DFT-PBE predicts that ordered YTa<sub>0.5</sub>Nb<sub>0.5</sub>O<sub>4</sub> (C222) (+2.4% uniaxial strain along [001]) (remark: doubtful) has a conduction-band effective mass of 0.50 m_0. DFT-r2SCAN predicts that TiSi (Cmmm) has a ΔH<sub>f</sub> of -0.53 eV atom⁻¹. In experiments on TiSi (orthorhombic, Pnma), the formation enthalpy is -39.2 kcal/mol. WC predicts that Mg<sub>2</sub>ZrO<sub>4</sub> (Fd-3m) has a volume per atom of 11.6 Å³/atom. DFT-PBE gives RuCoNi2Si8 (P2/m) a DOS within ~0.4 eV of E<sub>F</sub> of 0.252 states/eV per atom.